{"compound": "ZrPtS4", "space_group": "P2/m, monoclinic", "method": "rev-vdW-DF2", "directional harmonic mean hole mass ⟨1/mh*⟩⁻¹ [m_0]": 0.569}
{"compound": "K2CaI4", "space_group": "I4/mmm, tetragonal", "method": "LDA", "directional harmonic mean hole mass ⟨1/mh*⟩⁻¹ [m_0]": 1.157}
{"compound": "K2Ag2TiSe4", "space_group": "C222, orthorhombic", "method": "PBEsol", "remark": "doubtful", "directional harmonic mean hole mass ⟨1/mh*⟩⁻¹ [m_0]": 0.661}
{"compound": "Cd6S2Se3Te", "space_group": "Pm, monoclinic", "method": "GLLB-SC", "directional harmonic mean hole mass ⟨1/mh*⟩⁻¹ [m_0]": 0.310}
{"compound": "bismuth trisulfide", "space_group": "P31c, trigonal", "system": "under biaxial strain of +1.6% in the (0001) plane", "method": "r2SCAN", "remark": "doubtful", "directional harmonic mean hole mass ⟨1/mh*⟩⁻¹ [m_0]": 1.295}
{"compound": "AgPbTeF", "space_group": "P4/nmm, tetragonal", "method": "BEEF-vdW", "directional harmonic mean hole mass ⟨1/mh*⟩⁻¹ [m_0]": 0.336, "Voigt–Reuss–Hill shear modulus [GPa]": 16.52, "VRH Young's modulus [GPa]": 44.18, "elastic constant C11 [GPa]": 75.24, "elastic constant C12 [GPa]": 33.56}
{"compound": "C16H12N8Te2", "space_group": "P-1, triclinic", "method": "r2SCAN+D3(BJ)-ATM", "remark": "doubtful", "directional harmonic mean hole mass ⟨1/mh*⟩⁻¹ [m_0]": 4.093}
{"compound": "zirconium(IV) molybdate", "space_group": "C2/m, monoclinic", "system": "-1.6% [001] uniaxial strain", "method": "rev-vdW-DF2", "directional harmonic mean hole mass ⟨1/mh*⟩⁻¹ [m_0]": 2.269, "strain energy per atom [meV atom⁻¹]": 0.454, "longitudinal stress in uniaxial tension (+) or compression (−) [GPa]": -0.196}
{"compound": "Ba2ScBiO6", "space_group": "R-3", "method": "HSE06", "remark": "doubtful: two programs disagree under PBEsol", "directional harmonic mean hole mass ⟨1/mh*⟩⁻¹ [m_0]": 1.196}
{"compound": "strontium yttrium tantalate", "space_group": "P21/c, monoclinic", "system": "at a pressure of 12 GPa", "method": "r2SCAN", "remark": "doubtful", "directional harmonic mean hole mass ⟨1/mh*⟩⁻¹ [m_0]": 3.211}
{"compound": "Hf2ZrSnS8", "space_group": "C2/m, monoclinic", "method": "r2SCAN+D3(BJ)", "directional harmonic mean hole mass ⟨1/mh*⟩⁻¹ [m_0]": 0.844, "ΔE relative to the P2 configuration [meV atom⁻¹]": 0.029}
{"compound": "C4H20Cl6Ir2O6", "space_group": "P-1, triclinic", "system": "-3% [100] uniaxial strain", "method": "rVV10", "remark": "doubtful", "directional harmonic mean hole mass ⟨1/mh*⟩⁻¹ [m_0]": 7.502}
{"compound": "BaMgSn2O6", "space_group": "R3, rhombohedral", "method": "HSE06", "remark": "doubtful: two programs disagree under PBEsol", "directional harmonic mean hole mass ⟨1/mh*⟩⁻¹ [m_0]": 2.618}
{"compound": "orthorhombic AgCNS", "system": "+1% [001] uniaxial strain", "method": "PBEsol", "directional harmonic mean hole mass ⟨1/mh*⟩⁻¹ [m_0]": 0.771, "strain energy per atom [meV atom⁻¹]": 0.049, "longitudinal stress in uniaxial tension (+) or compression (−) [GPa]": 0.151}
{"compound": "C8H8OSe2", "space_group": "P-1, triclinic", "system": "at a pressure of 1 GPa", "method": "LDA", "directional harmonic mean hole mass ⟨1/mh*⟩⁻¹ [m_0]": 2.135}
{"compound": "LuSb2O4Cl", "space_group": "P4/mmm, tetragonal", "method": "PBEsol", "directional harmonic mean hole mass ⟨1/mh*⟩⁻¹ [m_0]": 0.755, "Voigt–Reuss–Hill shear modulus [GPa]": 48.86, "VRH Young's modulus [GPa]": 123.7, "elastic constant C11 [GPa]": 197.9, "elastic constant C12 [GPa]": 113.7}
{"compound": "zinc-blende cadmium(II) sulfide", "system": "+3% [110] uniaxial strain", "method": "r2SCAN", "directional harmonic mean hole mass ⟨1/mh*⟩⁻¹ [m_0]": 0.370, "strain energy per atom [meV atom⁻¹]": 3.318, "longitudinal stress in uniaxial tension (+) or compression (−) [GPa]": 1.399, "lab value": "unstrained CdS (wurtzite, zincblende): hole mass 0.8 m_e (300 K)"}
{"compound": "KLiNb2S6", "space_group": "R3", "method": "r2SCAN", "directional harmonic mean hole mass ⟨1/mh*⟩⁻¹ [m_0]": 0.806}
{"compound": "bismuth(III) telluride", "space_group": "C2, monoclinic", "method": "TASK", "directional harmonic mean hole mass ⟨1/mh*⟩⁻¹ [m_0]": 0.412, "lab value": "Bi2Te3 (R-3m): hole mass 0.2 m_e (300 K)"}
{"compound": "pyrochlore Lu2Pt2O7", "system": "-3.6% biaxial strain in (111), no Poisson relaxation", "method": "r2SCAN", "directional harmonic mean hole mass ⟨1/mh*⟩⁻¹ [m_0]": 1.364, "50th-percentile optical transition energy [eV]": 6.484, "strain energy per atom [meV atom⁻¹]": 56.06, "half-trace of the in-plane stress tensor (compression negative) [GPa]": -21.95}
{"compound": "Be4Hg3S6Se", "space_group": "R3m, rhombohedral", "method": "PBEsol", "directional harmonic mean hole mass ⟨1/mh*⟩⁻¹ [m_0]": 0.431}
{"compound": "lanthanum orthoniobate", "space_group": "I41/amd, tetragonal", "system": "with the lattice vectors of LuNbO4", "method": "WC", "remark": "doubtful", "directional harmonic mean hole mass ⟨1/mh*⟩⁻¹ [m_0]": 1.397}
{"compound": "C6H8N2O2S", "space_group": "P21/c", "method": "HISS", "remark": "doubtful", "directional harmonic mean hole mass ⟨1/mh*⟩⁻¹ [m_0]": 4.378}
{"compound": "MgLa2SiO6", "space_group": "R-3, rhombohedral", "method": "PBEsol+D3", "directional harmonic mean hole mass ⟨1/mh*⟩⁻¹ [m_0]": 1.727}
{"compound": "Mg2Sc2O5", "space_group": "P63/mmc, hexagonal", "method": "MN15-L", "directional harmonic mean hole mass ⟨1/mh*⟩⁻¹ [m_0]": 1.614}
{"compound": "InAl3P2Sb2", "space_group": "Cmm2, orthorhombic", "method": "r2SCAN", "directional harmonic mean hole mass ⟨1/mh*⟩⁻¹ [m_0]": 0.264, "Voigt–Reuss–Hill shear modulus [GPa]": 36.33, "VRH Young's modulus [GPa]": 92.06, "ν (Hill average)": 0.267, "empirically estimated Vickers hardness [GPa]": 5.486}
{"compound": "Sr5Bi2OS", "space_group": "P4/mmm, tetragonal", "method": "WC", "directional harmonic mean hole mass ⟨1/mh*⟩⁻¹ [m_0]": 0.161}
{"compound": "C4F6", "space_group": "R-3m, rhombohedral", "system": "at a pressure of 6 GPa", "method": "r2SCAN+D3(BJ)", "remark": "doubtful", "directional harmonic mean hole mass ⟨1/mh*⟩⁻¹ [m_0]": 4.754}
{"compound": "Cu2InGaS4", "space_group": "I-42m, tetragonal", "system": "at a pressure of 1.5 GPa", "method": "r2SCAN", "directional harmonic mean hole mass ⟨1/mh*⟩⁻¹ [m_0]": 0.374}
{"compound": "C10H6Tl2F4N4", "space_group": "C2/m", "system": "at 2 GPa", "method": "r2SCAN+D3(BJ)", "remark": "doubtful", "directional harmonic mean hole mass ⟨1/mh*⟩⁻¹ [m_0]": 2.214}
{"compound": "C52H46S4", "space_group": "P-1, triclinic", "method": "r2SCAN+D3(BJ)", "remark": "doubtful", "directional harmonic mean hole mass ⟨1/mh*⟩⁻¹ [m_0]": 7.402}
{"compound": "CdZn6S7", "space_group": "R3m, rhombohedral", "method": "BEEF-vdW", "directional harmonic mean hole mass ⟨1/mh*⟩⁻¹ [m_0]": 0.625}